First-principles data

- α-Al2O3(0001) chlorinated to 5.1 terminal Cl and 5.1 bridging OH per nm², surface Al atom (bonded to 3 O, H and Cl; 1.9 Å below the adsorbate-free surface's top heavy atom) beside the adsorbed product of the step O-H* + SiH2(NEt2)2 → O-SiH2(NEt2)* + HNEt2, adsorbate coverage of 0.73 per nm²: r2SCAN ΔSCF on r2SCAN+rVV10 geometries (remark: its lab check passed, but had no case like this; the product may have lower forms) binding energy offset of the aluminum 2p3/2 photoemission peak from the substrate's own peak 0.11 eV, initial-state contribution to the substrate-referenced aluminum 2p3/2 binding-energy shift 0.09 eV, Al 2p3/2 final-state shift vs. the substrate line 0.02 eV
- amorphous Si3N4 with 4.3 F and 4.3 NH per nm², Al atom (bonded to 3 C, and to N of the surface) of intact adsorbed AlMe3, coverage 0.86 per nm²: r2SCAN ΔSCF on r2SCAN+rVV10 geometries (remark: not checked against measurements; one small patch, and a learned potential made the glass; the surface is metastable, as it has a lower form) Al 2p3/2 binding energy shift relative to Al bonded to 3 C in gas-phase trimethylaluminum -2.59 eV, initial-state contribution to the Al 2p3/2 core-level binding-energy shift relative to Al bonded to 3 C in gaseous AlMe3 -1.34 eV, Al 2p3/2 final-state shift ΔE_fs, referenced to Al bonded to 3 C in the free TMA molecule -1.25 eV
- F/AlN(0001) at θ = 0.75 F per surface Al, surface Al atom (bonded to F and 3 N; 1.7 Å below the adsorbate-free surface's top heavy atom; one of 3 alike) beside intact adsorbed acetylacetone (enol), adsorbate coverage of 1.00 per nm²: r2SCAN ΔSCF on r2SCAN+rVV10 geometries (remark: its lab check passed, but had no case like this; the slab has an unscreened polarization field; the slab's own field lowers the top's lines by roughly 0.55 eV against the substrate's; a bond of the surface opens) binding energy offset of the aluminum 2p3/2 photoemission peak from the substrate's own peak -0.39 eV, initial-state contribution to the substrate-referenced aluminum 2p3/2 binding-energy shift -0.79 eV
- bare cubic TaN(100), distorted, Al atom (bonded to 2 C and Cl, and to N of the surface) of intact adsorbed AlMe2Cl, coverage 0.65 per nm²: RPBE ΔSCF on r2SCAN+rVV10 geometries (remark: not checked against measurements; the thin slab distorts; the surface is metastable, as it has a lower form; the slab is probably too thin, so it may be 0.4 eV off) vacuum-referenced Al 2p3/2 BE shift (adsorbate-free substrate's work function added) from the vapor-phase Me2AlCl value for Al with bonds to 2 C and Cl -3.00 eV
- hydroxylated wurtzite ZnO(0001) surface with 5.6 OH per nm² in bridge sites, Al atom (in C4H10AlO; bonded to O and C, and to 2 O of the surface) of the adsorbed product of the step O-H* + AlMe2(OiPr) → O-AlMe(OiPr)* + CH4, adsorbate coverage of 0.92 per nm²: PBEsol ΔSCF on r2SCAN+rVV10 geometries (remark: not checked against measurements; the slab has an unscreened polarization field; the product may have lower forms) Al 2p3/2 core-electron binding energy shift (ΔCEBE) from Al attached to O and 2 C in gaseous (CH3)2AlOCH(CH3)2 -3.30 eV
- 2×1-reconstructed Si(100) slab with both atoms of every dimer singly F-terminated, Al atom (bonded to 3 C, and to F of the surface) of intact adsorbed AlMe3, adsorbate coverage of 0.85 per nm²: r2SCAN ΔSCF on r2SCAN+rVV10 geometries (remark: not checked against measurements; at best metastable, as a reacted form is lower) Al 2p3/2 binding energy shift relative to Al bonded to 3 C in gas-phase trimethylaluminum -1.24 eV, initial-state contribution to the Al 2p3/2 core-level binding-energy shift relative to Al bonded to 3 C in gaseous AlMe3 0.26 eV, Al 2p3/2 final-state shift ΔE_fs, referenced to Al bonded to 3 C in the free TMA molecule -1.50 eV
- clean NiAl(110) surface, surface Al atom (bonded to 6 Ni and 3 Al, and to Cl and W of the adsorbate; 0.1 Å above the adsorbate-free surface's top heavy atom) beside intact adsorbed WCl6, adsorbate coverage of 1.08 per nm²: RPBE ΔSCF on r2SCAN+rVV10 geometries (remark: its lab check passed, but had no case like this; partly dissociated, with a bond stretched by over 18%; may be in another magnetic state; at best metastable, as a reacted form is lower) binding energy offset of the aluminum 2p3/2 photoemission peak from the substrate's own peak 0.38 eV
- gaseous fluorodimethylaluminium (AlMe2F), Al atom (bonded to F and 2 C), free molecule: CCSD(T) with a fixed core hole on r2SCAN+rVV10 geometries (remark: its lab check passed, but lacked some of these elements) ΔE_B(Al 2p3/2) relative to Al bound to 3 Cl in AlCl3(g) -2.13 eV
- hydroxylated (0001) surface of hexagonal La2O3 with 10.0 OH groups per nm², Al atom (in C4H10AlO; bonded to O and C, and to 2 O of the surface) of the adsorbed product of the step O-H* + AlMe2(OiPr) → O-AlMe(OiPr)* + CH4, adsorbate coverage of 0.83 per nm²: HSE06 ΔSCF on r2SCAN+rVV10 geometries (remark: not checked against measurements; one of several forms of this termination; the surface is metastable, as it has a lower form; the product may have lower forms; a little less sure, as it converged slowly) Al 2p3/2 core-electron binding energy shift (ΔCEBE) from Al attached to O and 2 C in gaseous (CH3)2AlOCH(CH3)2 -2.68 eV
- adsorbate-free (111) surface of CoSi2 with Si/Co/Si as its top three atomic layers, Al atom (bonded to 3 N, and to Co of the surface) of intact adsorbed Al(NMe2)3, adsorbate coverage of 0.91 per nm²: RPBE ΔSCF on r2SCAN+rVV10 geometries (remark: not checked against measurements) core-level Al 2p3/2 binding-energy shift (relative to Al bonded to 3 N in gaseous Al(NMe2)3, after adding the adsorbate-free surface's work function) -0.29 eV